Simulation summary

Crystal & Symmetry & System & measured & Functional & Remark & Result \\
\hline
AlAs (F-43m) with Ge on 1.56% of the Al sites (3.4×10²⁰ cm⁻³) & - & periodic array of neutral dopants, at the undoped r2SCAN lattice, no spin-orbit coupling & - & LAK on r2SCAN geometries & not checked against measurements & magnetic moment per dopant 0.96 μB; magnetic moment on Ge 0.17 μB; magnetic moment on Ge's neighbors 0.25 μB \\
TiSi & Pnma & Ge migration by the vacancy mechanism, on Si's site, paired with a vacancy of Si, axes b < c < a & - & r²SCAN & - & Bader charge of Ge (in the lowest state) -1.44 e; magnetic moment of Ge (in the lowest state) 0.02 μB; relaxation volume (in the lowest state) -1.5 Å³; shortest Ge-Si distance (in the lowest state) 2.42 Å; shortest Ge-Ti distance (in the lowest state) 2.56 Å \\
Sr-doped polar orthorhombic (Pca2_1) Hf$_{0.5}$Zr$_{0.5}$O$_2$ with Sr on 3.12% of cation sites, compensating vacancies on 1.56% and uncompensated vacancies on 3.12% of the O sites & - & stress-free, one quasi-random Zr16Hf15SrO61 cell, single domain, axis 1 the long one and 3 along the polarization as counted from fluorite & - & r2SCAN+rVV10 & not checked against measurements & elastic constant C11 359 GPa; elastic constant C22 376 GPa; elastic constant C33 365 GPa; elastic constant C23 126 GPa; elastic constant C13 116 GPa; elastic constant C12 145 GPa \\
tetragonal P42/nmc Hf$_{0.5}$Zr$_{0.5}$O$_2$ with Sc and P substituting 9.38% and 9.38% of the cations, respectively & - & stress-free, one quasi-random Hf13Zr13Sc3P3O64 cell & - & HSE06 & not checked against measurements; the tetragonal cell is distorted, and is tetragonal only on average & computed band gap (counting any defect levels) 5.7 eV \\
interstitial H near the interface of Si2N2O on Si(001) & - & 1.0 Å into the Si from interface 1, bonded to 1 Si at charge +1, bonded to 1 Si at charge -1 & - & HSE06 & one site in one model; one charge is only metastable; includes a wider rearrangement of the stack; its depth differs with its charge; this method missed its lab check; includes rebonding & mass-weighted displacement ΔQ between the charge states (+1/-1) 12.5 amu^½ Å \\
a-Ta$_2$O$_5$ & - & reaction Ta-O + HCl → Ta-Cl + H-O of one molecule with one Ta-O bond, at one 1.89 Å bond picked for a low transition state, with the attacked Ta bonded to 5 O, and the leaving O to 2 Ta at an angle of 160° to the bond & - & transition-state theory on r2SCAN+rVV10 & not checked against measurements; a learned potential made the glass; rough, as the saddle's unstable mode wasn't resolved; the attacked bond doesn't fully break; a higher saddle may lie on the way; no tunnelling or back reaction & log10 of the prefactor in s⁻¹ (including the zero-point term, 25 °C) 13.4; log10 of the prefactor in s⁻¹ (including the zero-point term, 400 °C) 12.9; log10 of the prefactor in s⁻¹ (including the zero-point term, 900 °C) 12.8 \\
clean C54 TiSi$_2$(001) surface & - & C atom (in C6O5W; bonded to W, and to 2 Si and 2 Ti of the surface) of reacted W(CO)6 (split into C6O5W (on Si and Ti) and O (on Si and Ti)), coverage 0.64 per nm² & - & RPBE ΔSCF on r2SCAN+rVV10 geometries & its lab check passed, but had no case like this; the thin slab distorts; the surface is metastable, as it has a lower form; other products may be lower & core-level C 1s binding energy (from the Fermi level, calibrated to one measured line) 282.84 eV \\
diamond(100)-(2×1) whose dimer atoms each carry one H, with 4.0 HCl adsorbed per nm² & - & 1.01 nm² cell & - & r2SCAN+rVV10 & a rebuilt layer, which a real surface needn't reach; from a provisional projection & mean H-C ICOHP (added H bonded to 1 C) -9.25 eV; mean H-C bond order ICOBI (added H bonded to 1 C) 0.90 \\
yttrium at the commensurate interface between Cu(111) and the Ta-terminated (0001) surface of trigonal Ta$_2$N & - & one solute atom per 0.72 nm², matched at 13:9 surface cells, rotated by 13.9°, Ta2N strained by -1.2% and -1.2% & - & PBEsol & the same calculation in r2SCAN missed its lab check; an idealized interface, with no sites tried inside the Ta2N; the conductor would break within itself first & Rice-Wang change in the work of separation per solute atom (negative if embrittling) (solute on the Ta2N fracture surface) -1.09 eV \\
wurtzite AlN & #186 & Mo$_{Al}$, charge +2, spin 1/2, about Cs symmetry, nucleus: N with 1 Mo at 1.88 Å and 3 Al at 1.95 to 2.01 Å, 1.88 Å from the atom with the most spin & - & DD-PBE0 on HSE06 geometries & - & isotropic ¹⁴N hyperfine coupling a -2.53 MHz; axial ¹⁴N hyperfine coupling b (A∥ = a + 2b) 1.70 MHz; quadrupole coupling eQVzz/h of ¹⁴N 0.52 MHz; net spin on the atom (in its Voronoi cell) 0.017 electrons \\
P & #64 & black-phosphorus-type structure, axes a < c < b, in shear on (010) along [101], other stresses relaxed & - & r2SCAN+rVV10 & - & strain normal to the plane (at 15.8% shear strain) 1.5 %; strain normal to the plane (at 17.5% shear strain) 1.8 % \\
amorphous SiO$_2$ slab bearing 4.1 OH per square nanometer of surface & - & band of the antisymmetric C-H stretch of CH2 bonded to C and Si (mixed with the antisymmetric C-H stretch of CH2 bonded to two C; one mode per cell) at the reacting site after the step O-H* + O-Si(nPr)Cl2* → (O)2Si(nPr)Cl* + HCl (earlier: Si(nPr)Cl3 binds at O-H and loses Cl as HCl), 1.5 nm² cell & - & r2SCAN+rVV10 & such values missed their lab check in r2SCAN+rVV10; one small patch, and a learned potential made the glass; the product may have lower forms & harmonic wavenumber 3040 cm-1; anharmonic wavenumber (Morse estimate) 2910 cm-1; harmonic wavenumber with D in place of H 2250 cm-1 \\
hexagonal La$_2$O$_3$ & #164 & Si$_{La}$-Si$_{La}$ complex, charge 0, C1 but nearly Cs symmetry, local vibrational mode: the highest of 6, mainly a stretch of O-Si & - & r²SCAN & - & share of the mode's kinetic energy (on the defect's Si with the shorter distance to its nearest O) 0.47; share of the mode's kinetic energy (on an O 1.64 Å from the defect's Si) 0.38; share of the mode's kinetic energy (on an O 1.65 Å from the defect's Si) 0.10; angle of the motion from the c axis (for the defect's Si with the shorter distance to its nearest O) 55 degrees \\
ZB InP & - & Cr$_{In}$, net spin 2 μB at charge +1 and 3 μB at charge 0 & InP (F-43m): defect level above the valence band = 0.56 eV (for Cr, donor, isolated substitutional, temperature-dependent Hall), defect level above the valence band = 0.56 eV (for Cr, donor, substitutional, temperature-dependent Hall effect) & r²SCAN & may be a broken-symmetry spin state; this method missed its lab check & transition level above valence band (+1/0) 0.30 eV; transition level below conduction band (+1/0) 0.73 eV \\
unpassivated Ir(111) surface & - & reaction SiCl4 → SiCl3* + Cl* (dissociative adsorption), 1.02 nm² cell & - & RPBE//r2SCAN+rVV10 & r2SCAN+rVV10 missed its lab check on barriers & activation barrier (from the adsorbed state) 0.01 eV; transition-state energy (relative to the separated reactants) 0.80 eV; reverse barrier 0.92 eV; overall barrier (largest rise from any state to a later one) 0.80 eV \\
transfer of one hydrogen atom from CH$_3$CHCH$_2$* to the surface, leaving CH$_2$CHCH$_2$*, on RhAl(110) (Al/Rh-terminated, 5.9 preadsorbed Al(CH$_3$)/nm²) & - & 1.01 nm² cell & - & rev-vdW-DF2 & this method missed its lab check on clean surfaces' barriers; the layer rearranges into a higher form than its reference, and a lower one may exist & activation barrier from the adsorbed reactant 2.52 eV; energy of the transition state relative to the gas-phase reactant 2.32 eV \\
uncovered (110) face of tungsten & - & band of the Mo-O stretch of O bonded to Mo and two W (mixed with the symmetric W-O stretch of O bonded to Mo and two W; one mode per cell) at the reacting site after the step MoO2Cl2 → MoO2Cl* + Cl*, 1.1 nm² cell & - & r2SCAN+rVV10 & the product may have lower forms & mean length of the stretching bonds 1.947 Å; Cartesian force constant between the bond's two atoms (along the bond) 12.0 eV/Å²; share of the named motion in the band 71 % \\
(2×1)-reconstructed Si$_{0.5}$Ge$_{0.5}$(100) surface with every dimer atom capped by a single Cl & - & recoil ejection of SiCl from the surface, kick 25° from the outward normal at a random open azimuth to the group SiCl as a whole, which has 3 Si-Ge bonds to the surface and whose Si lies 2.03 Å below the highest atom, 1.22 nm² cell at 0 K & - & r²SCAN & Bader's method divides the host's own bonds unreliably & Bader charge of the kicked Si (before the kick) 1.02 e; mean Bader charge of the Ge bonded to it (before the kick) -0.06 e \\
OH-terminated m-ZrO$_2$($\bar{1}$11) (4.5 bridging OH nm⁻²) & - & surface O atom (bonded to H and Zr, and to Hf of the adsorbate; 0.3 Å above the adsorbate-free surface's top heavy atom) beside intact adsorbed Hf(NEtMe)4, coverage 0.75 per nm² & - & HSE06 ΔSCF on r2SCAN+rVV10 geometries & its lab check passed, but had no case like this; at best metastable, as a reacted form is lower; a bond of the surface opens & core-level O 1s binding energy (from the vacuum level of the adsorbate-free surface, calibrated to one measured line) 536.18 eV; core-level O 1s binding-energy shift (relative to the substrate's own line) 1.54 eV \\
As dangling bond (backed by three Ga) with added OH near the interface of HfO2 on GaAs(110) & - & 1.1 Å into the GaAs from interface 2, the lower (110) face of GaAs against HfO2 & - & HSE06 & one site in one model; a lower structure may be missing; the passivant doesn't stay bonded at the defect; the defect moves or rebonds away from this site; its depth differs with its charge; this method missed its lab check & transition level above valence band of GaAs (-1/-2) 0.28 eV \\
uncoated rutile-phase SnO$_2$(110) & - & ordered monolayer of the thiol C11H22S (R-SH → RS* + H*, R = undec-10-enyl, H* on a surface anion), 4.66 molecules per nm², 2 per cell & - & optB88-vdW on rev-vdW-DF2 geometries & not checked against measurements; sensitive to the slab's thickness & reaction energy per molecule (from the uncoated surface and the gas, negative if favourable) -2.42 eV \\
uncovered (110) face of molybdenum & - & band of the Mo-C stretch of C bonded to three Mo and O (one mode per cell) at the reacting site after the step W(CO)6 → W(CO)5* + CO*, 1.1 nm² cell & - & PBEsol & not checked against measurements; the product may have lower forms & infrared intensity (per cell, field normal to the surface) 0.0 km/mol \\
the aqueous cleavage of the Si-O bond of Si(OSiH3)3-OSiH3 (a cluster model of SiO2) by OH⁻ with N(CH3)4⁺ & - & 3 further explicit waters, etchant at 1 mol/L, its parts already together, associative path & - & ωB97M-V/SMD//B3LYP-D4 & this method missed its lab check & Gibbs energy of the reactant complex relative to the separated reactants (25 °C) 32.4 kJ/mol; Gibbs energy of the first transition state relative to the separated reactants (Si-O forms, 25 °C) 49.3 kJ/mol; Gibbs energy of the intermediate relative to the separated reactants (adduct, 25 °C) -4.4 kJ/mol; Gibbs energy of the second transition state relative to the separated reactants (Si-O breaks, 25 °C) 24.7 kJ/mol; Gibbs energy of the product complex relative to the separated reactants (25 °C) -19.2 kJ/mol \\
tungsten-doped Ga$_2$O$_3$ in the α (R-3c) phase (W on 6.25% of Ga sites, 2.6×10²¹ W atoms per cm³) & - & periodic array of neutral dopants, at the undoped r2SCAN lattice, no spin-orbit coupling & - & HSE06 on r2SCAN geometries & not checked against measurements & computed band gap of the undoped host 4.616 eV \\
uncovered (0001) face of cobalt & - & C atom (bonded to 3 H and Ga; one of 2 alike) of intact adsorbed GaMe3, coverage 1.19 per nm² & - & r2SCAN on r2SCAN+rVV10 geometries & at best metastable, as a reacted form is lower & Bader charge of C (ground state) -0.43 e; Bader charge of C (with the core hole, counting its charge) -1.22 e; adsorbate's gain of Bader electrons with the core hole (which overstates the charge transfer) 0.50 \\
wurtzite BeO & #186 & F$_{O}$, charge +1, atom: Be with 3 O at 1.59 to 1.60 Å and 1 F at 1.80 Å, 1.8 Å from the defect & - & r2SCAN ΔSCF & such values missed their lab check, which had only other elements; functionals differ on Be's initial-state shifts & initial-state part of the Be 1s shift (relative to the perfect crystal) 1.17 eV; final-state (screening) part of the Be 1s shift (relative to the perfect crystal) 0.19 eV \\
nitrogen incorporated in place of oxygen in an amorphous oxide of In, Ga and Zn in the atomic ratio 1:4:1 & - & at an O site originally bonded to Ga at 1.85 Å, Ga at 1.91 Å, Ga at 2.01 Å, Fermi level at the conduction band minimum, against ½N2 and ½O2 & - & HISS & a learned potential made the glass; not checked against measurements, and a related check on crystals missed; one site in one model; includes a lasting rearrangement of the glass & formation energy (charge -1) 2.89 eV \\
the reaction Ni(dmap)2(g) + 3 SiH2Cl2(g) → NiSi2(s) + CH3N(CH3)CH2C(CH3)O(g) + CH3CHCH2(g) + CH3NCH2(g) + SiCl2(g) + H2(g) + 4 HCl(g) + H2O(g) & - & dmap: 1-dimethylamino-2-propoxide & - & rev-vdW-DF2 & this method missed its lab check, putting depositions too far uphill & electronic reaction energy 4.68 eV; reaction free energy with each gas at 1 bar (200 °C) -0.38 eV; reaction free energy with each gas at 1 bar (300 °C) -1.34 eV; reaction free energy with each gas at 1 bar (400 °C) -2.30 eV \\
initial complex of GaH$_2$(C$_2$H$_5$) with AlH$_3$ on the gas-phase ligand-exchange pathway to GaH$_3$ + AlH$_2$(C$_2$H$_5$) & - & singlet & - & r2SCAN-D4//ωB97X-D3(BJ) & not checked against measurements & enthalpy at 298 K relative to the separated reactants -141.5 kJ/mol \\
gaseous NbCl5(NHMe2)⁻ & - & doublet, anion of: pentachloro(dimethylamine)niobium & - & ωB97X-D3(BJ) & - & highest Hirshfeld spin population on one Cl atom 0.06; Hirshfeld spin population on the dimethylamine ligand 0.02 \\
rock-salt PbSe & Fm-3m & As on Se's site & - & HSE06 & this method missed its lab check & highest stable charge 0.00 e; lowest stable charge -1 e \\
the aqueous cleavage of the Si-C bond of SiF3-CH=CH2 (a cluster model of a low-k film, as made or after a plasma) by OH⁻ & - & 3 further explicit waters, etchant at 1 mol/L, associative path & - & ωB97M-V/SMD//B3LYP-D4 & this method missed its lab check & electronic energy of the reactant complex relative to the separated reactants -18.7 kJ/mol; electronic energy of the first intermediate relative to the separated reactants (adduct) -138.1 kJ/mol; electronic energy of the second transition state relative to the separated reactants (Si-O forms) -94.3 kJ/mol; electronic energy of the second intermediate relative to the separated reactants (adduct) -100.7 kJ/mol; electronic energy of the third transition state relative to the separated reactants (Si-C breaks and H transfer) -2.5 kJ/mol; electronic energy of the product complex relative to the separated reactants -231.2 kJ/mol \\